Task: estimate the r2SCAN result for the recoil ejection of HfF from the surface of initially bare monoclinic HfO2(-111), then modified (O replaced by 2 F: 3.1 per nm²) (kick along the outward normal to the group HfF as a whole with ligands that it shared with its neighbours, which has 4 Hf-O, 2 Hf-F and 1 F-Hf bonds to the surface and whose Hf lies 1.78 Å below the highest atom, 1.31 nm² cell at 0 K).
Answer: mean Bader charge on the bonded F neighbors before the kick -0.77 e, mean Bader charge on the bonded Hf neighbors before the kick 2.66 e and mean Bader charge on the bonded O neighbors before the kick -1.29 e

Task: estimate the r²SCAN+rVV10 result for the reaction GeH4(g) → GeH3* + H* (dissociative adsorption) at two top atoms that face each other across a trough (bare Si and bare Si) on Si(110) surface with all other surface sites capped by H (1.25 nm² surface cell) (remark: the saddle may be that of another motion).
Answer: transition-state interatomic distance of the Ge–Si bond made in the reaction 3.48 Å, transition-state interatomic distance of the H–Si bond made in the reaction 1.72 Å, transition-state interatomic distance of the Ge–H bond broken in the reaction 1.66 Å and lower limit of the transition-state imaginary frequency 49 cm^-1

Task: estimate the r2SCAN result for a Zn atom (bonded to 4 O; 3.80 Å from the defect) at an O vacancy (charge +2; the missing O was bonded to 1 In, 1 Ga and 2 Zn; nearest metals Zn at 2.6 Å, In at 2.6 Å, Ga at 2.7 Å, Zn at 2.8 Å and Ga at 3.2 Å) in amorphous 1:1:4 indium-gallium-zinc oxide (remark: such values missed their lab check; a learned potential made the glass).
Answer: ⁶⁷Zn quadrupolar coupling constant C_Q 29.9 MHz and electric field gradient asymmetry parameter 0.27

Task: estimate the HSE06 result for the S–vacancy complex (S_As–Va_Ga) in GaAs (charge -1, spin 1/2, about Cs symmetry, nucleus: As with 3 Ga at 2.43 to 2.47 Å, with the most spin, mean of 2 alike) (remark: the isotropic part lacks core polarization; in a test radical the isotropic part was over 25% off the all-electron value).
Answer: arsenic-75 hyperfine tensor eigenvalue with the smallest absolute value 313 MHz, intermediate-magnitude principal value of the ⁷⁵As hyperfine tensor 317 MHz and arsenic-75 hyperfine tensor eigenvalue with the largest absolute value 587 MHz

Task: estimate the LAK on r²SCAN geometries result for an O atom (bonded to 3 In and 1 Zn; 2.70 Å from the defect) at interstitial H (charge -1; as H on metal; nearest metals Zn at 1.7 Å, In at 1.9 Å, In at 2.7 Å, In at 3.1 Å and In at 3.2 Å) in amorphous indium zinc oxide with an atomic In:Zn ratio of 2:1 (remark: such values missed their lab check; a learned potential made the glass; usually not the lowest form at this charge).
Answer: ¹⁷O QCC (C_Q) 3.42 MHz

Q: What does r2SCAN give for an O atom (bonded to 2 Ga and 1 Zn; 2.28 Å from the defect) at an O vacancy with one H 3.1 Å away (charge -1; as H on metal; the missing O was bonded to 3 Ga; the metals nearest to the vacant site are Ga at 1.6 Å, Ga at 2.3 Å, Ga at 2.6 Å, Ga at 3.0 Å and Zn at 3.2 Å) in amorphous 1:4:1 indium-gallium-zinc oxide (remark: not checked against measurements; a learned potential made the glass; it may ionize in a larger cell; metals trap two of the electrons, and in HSE06 such forms are almost never as stable as charge +1; includes a lasting rearrangement of the glass; without the cell's charged background, about 0.2 eV higher per unit of positive charge; with the core hole its sign may differ)?
A: The initial-state O 1s core-level binding energy shift relative to the O average in the defect-free film is -0.13 eV and the initial-state O 1s core-level shift (CLS) from the same atom's binding energy in the pristine structure is 0.18 eV.

Q: What does r2SCAN give for F at the coincidence-site interface formed by Cu(111) and 3C-SiC(-1-1-1) with C termination (areal solute density 1/0.72 nm⁻², commensurate 13:9 surface cells, θ = 13.9°, ε(SiC) = -1.4%, -1.4%) (remark: this method missed its lab check; an idealized interface, with no sites tried inside the SiC)?
A: The Rice-Wang ΔW_sep per solute, solute retained on the cleaved Cu surface (< 0 embrittling) is -1.84 eV and the change in ideal work of separation per area, solute remaining on the Cu surface is -0.41 J m-2.

Task: estimate the ωB97M-V/SMD//B3LYP-D4 result for the water-only wet etch step on an oxidized Ti nitride surface (cluster TiF3-NH2, Ti-N bond hydrolyzed) (hydrolysis pathway, in pure water, 3 extra water molecules treated explicitly) (remark: this method missed its lab check; the metal has fewer neighbors than in many solids, so may react far more easily than its film; the metal may hold too few waters; ωB97M-V's barriers on metals are below measured ones).
Answer: gas-phase electronic term ΔE‡_gas of the Gibbs energy of activation at 25 °C 78.5 kJ mol⁻¹, continuum solvation correction ΔΔG_solv to the free-energy barrier at 25 °C -27.9 kJ mol⁻¹, ZPE contribution to ΔG‡ at 25 °C -2.5 kJ mol⁻¹, ΔH‡_thermal (25 °C, excl. ZPE) -2.1 kJ mol⁻¹ and entropic barrier −TΔS‡ at 25 °C 4.3 kJ mol⁻¹

Q: What does LAK on r²SCAN geometries give for an In atom (bonded to 5 O; 3.93 Å from the defect) at an O vacancy with one H 2.1 Å away (charge -1; as H on metal; the missing O was bonded to 3 In and 1 Zn; the metals nearest to the vacant site are Zn at 1.7 Å, In at 1.7 Å, In at 2.1 Å, In at 2.6 Å and Zn at 3.6 Å) in amorphous In-Ga-Zn oxide (In:Ga:Zn = 2:1:2) (remark: such values missed their lab check, which had only other elements; a learned potential made the glass; it may ionize in a larger cell; metals trap two of the electrons, and in HSE06 such forms are almost never as stable as charge +1)?
A: The ¹¹⁵In quadrupolar coupling constant C_Q is 150 MHz.

Q: What does r2SCAN give for N_O-F complex near the a-SiO2/a-InGaZnO4 interface (3.0 Å deep in a-InGaZnO4, measured from interface 1) (remark: one site in one model; one charge is only metastable; includes a wider rearrangement of the stack; an unsure charge correction; its depth differs with its charge; the same calculation in HSE06 missed its lab check)?
A: The thermodynamic transition level ε(+5/+4) relative to the valence band maximum of amorphous InGaZnO4 is -2.24 eV and the thermodynamic transition level ε(+4/+3) relative to the valence band maximum of amorphous InGaZnO4 is 3.05 eV.

Q: What does r2SCAN give for interstitial Ru in amorphous TeO2 (net charge +3, mean of per-cell minimum-energy sites) (remark: a learned potential made the glass)?
A: The net atomic charge of Ru from Bader analysis is 1.51 e and the net magnetic moment (spin) is 1 μB.

Task: estimate the r²SCAN+rVV10//rev-vdW-DF2 result for N(CH3)2-precovered Mo(321) (3.6 N(CH3)2 per nm²) with adsorbed SiH3SiH2 (surface cell area 1.11 nm²) (remark: the same calculation in rev-vdW-DF2 missed its lab check on clean surfaces; an adsorbed state may be short-lived; an adsorbate has partly split).
Answer: coverage-induced change in adsorption energy from the clean surface (positive if weaker) 2.82 eV